{"formula": "HfZr3N4", "sg": "Pm-3m", "xc": "PET-OMAD-S (machine-learned potential)", "formation energy [eV per atom]": -1.97}
{"formula": "B₄CoFe₃", "sg": "Pm", "xc": "PW91", "density of states within about 0.2 eV of the Fermi level [states/eV per atom]": 0.670, "spin polarisation near the Fermi level [%]": -72.24, "largest spin moment on one atom [μB]": 1.256}
{"formula": "NbS₅Ta", "sg": "P2₁/m", "xc": "PBEsol", "remark": "doubtful: it relaxed to a cell whose proportions differ from the given one's by over 8%", "volume [Å³ per atom]": 26.8}
{"formula": "ordered In₀.₇₅Ga₀.₂₅S", "case": "2D form, +0.5% biaxial strain in its plane", "xc": "PBEsol", "mean distance to the nearest neighbour [Å]": 2.451, "height between the outermost atoms [Å]": 5.126, "longest distance from Ga to its first shell of neighbours [Å]": 2.627}
{"formula": "half-Heusler MnPtSn", "xc": "PET-OMat-S (machine-learned potential)", "lowest optical phonon at the zone centre (negative if imaginary) [cm⁻¹]": 159.2}
{"formula": "HfS₄Sn", "sg": "Cmmm", "case": "at 1.5 GPa", "xc": "PBE", "density of states within about 0.2 eV of the Fermi level [states/eV per atom]": 0.070}
{"formula": "Al₂HfN₇Ti₄", "sg": "R3m", "xc": "PBE", "formation energy [eV per atom]": -1.50}
{"formula": "ordered Ga₀.₇₅In₀.₂₅N", "sg": "Cm", "xc": "WC", "hole mass (harmonic mean over directions) [m_e]": 0.328}